First-principles data

r2SCAN meta-GGA predicts that Ca₃Cu₄N₄Sr (space group P-42m, #111) has a net magnetic moment μ of 0.00 μ_B/atom.

HSE06 hybrid DFT predicts that As₂O₃ (space group R-3c, #167) has a calculated energy gap of 4.10 eV. Experimentally, As2O3 (phase not stated) has a band gap of 4.0 eV (approximate value).

r²SCAN+rVV10 predicts that ClMgSc₄ (space group P-6m2, #187) has a maximum local magnetic moment of 0.44 μB, a volume magnetization μ_0M of 0.17 T, a spin polarization ratio at the Fermi energy (absolute value) of 25 % and an energy of the lowest non-ferromagnetic order relative to the ferromagnetic state of 7 meV per magnetic atom.

r2SCAN meta-GGA predicts that B₄Co₂Y (space group Immm, #71) (elements: metals) (remark: another defect is cheaper) has an E_form of the lowest-energy stoichiometric antisite pair of 2.25 eV.

r2SCAN meta-GGA gives the (100) surface of CsRh3O6 (space group P-4) a surface energy γ of 0.72 J m-2.

HSE06 hybrid DFT predicts that Bi₂CaO₆ (space group Pnma, #62) has a calculated minimum direct band gap of 1.77 eV.

r²SCAN+rVV10 gives F₃La₄Sb₃ (space group R-3m, #166) a net magnetic moment μ of 0.00 μ_B/atom.

r2SCAN meta-GGA gives CeCoSn₂ (space group P2₁/m, #11) a V/N of 23.3 Å³ per atom.

r²SCAN+rVV10 predicts that IS₂SnY (space group Pnma, #62) has a V/N of 29.5 Å³ per atom.

r²SCAN+rVV10 gives Ac₃Se₂Te₂ (space group I2₁3, #199) a density of 8.07 g/cm³, an energy above the convex hull of competing phases of 46 meV atom⁻¹, an E_coh of 5.19 eV/atom and a density of states at the Fermi level of 0.87 per eV per atom.

r²SCAN+rVV10 predicts that LaGe30MoTe32 (space group R3m) has a formation energy per atom of -0.06 eV/atom.

r2SCAN meta-GGA predicts that Al₄Ni₃O₉ (space group C2/m, #12) has a V/N of 9.4 Å³ per atom.

r2SCAN meta-GGA predicts that Ge₇La₁₄Na₂Te₈ (space group R-3m, #166) has a V/N of 32.9 Å³ per atom.

r2SCAN meta-GGA predicts that TaIr4Ge (space group Cm) has a formation energy per atom of -0.48 eV/atom.

HSEsol predicts that InLiMg₃O₅ (space group Cmcm, #63) has a net magnetic moment μ of 0.00 μ_B/atom.

r²SCAN+rVV10 gives Hf3ZrO8 (space group P-1) a density of 9.09 g/cm³, an energy above the convex hull of competing phases of 0 meV atom⁻¹ and an E_coh of 7.92 eV/atom.

r²SCAN+rVV10 predicts that CaHfSe₆Y₂ (space group Fdd2, #43) has a formation energy of a surface Se vacancy of 3.70 eV.

BEEF-vdW predicts that BeIr₂Si (space group Fm-3m, #225) has a V/N of 12.1 Å³ per atom.

r²SCAN+rVV10 gives 2H-S₂V an interlayer slip barrier per unit area of 1.53 meV/Å² and an interlayer slip barrier (harder-to-shear interface if there are two) of 1.53 meV/Å².

r2SCAN meta-GGA gives the (331) face of cubic Laves phase Ni₂Sc (no spin) a surface energy γ of 2.08 J m-2.

r²SCAN+rVV10 predicts that GeOsSe (space group P2₁/c, #14) has a shear elastic modulus of 115 GPa and an elastic modulus of 277 GPa.

r2SCAN meta-GGA predicts that Mg₉S₂Se₅Te₂ (space group Pmn2₁, #31) has a bulk elastic modulus of 48 GPa.

r2SCAN meta-GGA gives HfPd₇ (space group Fm-3m, #225) a calculated energy gap of 0.00 eV.

r2SCAN meta-GGA predicts that SrSiP2 (space group C2/c) has a V/N of 23.0 Å³ per atom.